Computed values

r2SCAN gives YFe4B (P6/mmm) a ΔEf of -0.16 eV per atom. r2SCAN gives MnAg3Sn4 (P-3m1, No. 164) a total magnetic moment per atom of 0.46 Bohr magnetons per atom. r2SCAN gives LaRuSnH (Pnma, No. 62) a ΔEf of -0.55 eV per atom. r2SCAN gives BaCuAl (P2_13, No. 198) a total magnetic moment per atom of 0.00 Bohr magnetons per atom. r2SCAN+U predicts that AgIn5V6O24 (P-1, No. 2) has a total magnetic moment per atom of 0.00 Bohr magnetons per atom. r2SCAN predicts that Ti3Ru3PtAu (P2/m, No. 10) has a bulk modulus K of 216 GPa. r2SCAN predicts that MgCl2 (Pnnm, No. 58) has a mass density of 2.43 g/cc and an energy of cohesion of 3.57 eV per atom. When MgCl2 (R-3m) is measured, the density is 2.33 g/cm³ (given as specific gravity) and the cohesive energy is 247.4 kcal/mol (298 K). r2SCAN gives Mn2Ge (P6_3/mmc, No. 194) a total magnetic moment per atom of 0.00 Bohr magnetons per atom. r2SCAN predicts that SrPdAs (10-12) (P6_3/mmc, No. 194) (remark: on (10−12), next to Pd and Sr) has a final-state energy for H2 dissociation onto adjacent sites (r2SCAN) of -0.32 eV. r2SCAN gives the (001) surface of TiGe (Pnma) a work function φ of 4.12 eV. r2SCAN predicts that B20 CoGe (100) (P2_13, No. 198) has a surface energy per unit area of 1.17 J/m². HSE06 predicts that MoGaAl (I4_1md, No. 109) has a volume per atom of 14.9 Å³/atom. the study of adsorption in HSE06+D4 (starting from r2SCAN+rVV10's structures) predicts that TlAgCdTe2 (001) (Pnma, No. 62) has a S adsorption energy (HSE06+D4) of 0.50 eV. r2SCAN predicts that Ta3Re3N (211) (Fd-3m, No. 227) has a surface energy per unit area of 2.82 J/m². r2SCAN predicts that Sr12GdBi11Cu12S36 (11-1) (Pm, No. 6) (remark: perhaps lowered by a distortion) has a surface energy per unit area of 0.47 J/m². r2SCAN predicts that Zr31RuO64 (P-42m, No. 111) has a ΔEf of -3.62 eV per atom.